Calculated properties

According to HSE06+D3(BJ), 1T-TiSe₂ (at 4 GPa, starting from the octahedral 1T phase) (remark: doubtful: it includes the strain energy of another functional's geometry) has a H − H(R3̄m) of -99.93 meV/atom.

At the LDA (VWN) level, Se (C2/m, no. 12) (pressurized to 8 GPa) (remark: doubtful: it includes the strain energy of another functional's geometry) shows a H − H(R3̄m) of -10.91 meV/atom.